- dissociation SiH3Cl* → SiH3* + Cl* on the mixed Ni/Si-terminated NiSi(111) surface precovered with 1.9 dmap per nm², 1.54 nm² cell, dmap: 1-dimethylamino-2-propoxide: rev-vdW-DF2 (remark: the layer has a lower arrangement that the search missed; the barrier may be too low, as DFT didn't follow the whole path) Si-Cl bond length in the transition state (breaking bond) 3.55 Å, magnitude of the imaginary vibrational wavenumber at the saddle point, slab kept rigid 35 cm-1, Bader charge on the adsorbate in the transition state (net) -0.68 e, zero-point vibrational energy correction to the forward reaction barrier -0.01 eV
- SiCl4* → SiCl3* + Cl* on Si-terminated NiSi2(111) with 15.6 Si/nm² preadsorbed, 1.15 nm² cell: rev-vdW-DF2 Si-Cl bond length in the transition state (breaking bond) 2.23 Å, magnitude of the imaginary vibrational wavenumber at the saddle point, slab kept rigid 39 cm-1, Bader charge on the adsorbate in the transition state (net) -0.52 e, zero-point vibrational energy correction to the forward reaction barrier -0.04 eV